First-principles data

revPBE gives a sheet of Pb2SeTe (remark: doubtful: it includes the strain energy of another functional's geometry) a ΔE_mix vs. isostructural 2D PbSe and 2D PbTe of 18.58 meV atom⁻¹.